Simulation summary

Crystal	Case	Method	Remark	Total-energy difference E_surface layer − E_6th layer [eV]	E_seg(6→2), negative = favourable [eV]	Segregation energy, 6th atomic layer → 3rd atomic layer (negative = favourable) [eV]	Segregation energy from the sixth to the fourth atomic layer, negative if favourable [eV]
clean GaAs(110), strained by +3.0% in its plane	neutral Zn atom on Ga's site, 1.44 nm² cell	r²SCAN+rVV10	this method missed its lab check	-0.23	0.00	-0.07	-0.03
clean (110) surface of AlSb	neutral C atom on Sb's site, 1.61 nm² surface cell	rev-vdW-DF2//r²SCAN+rVV10	r2SCAN+rVV10 missed its lab check	0.35	-0.29	0.10	-0.06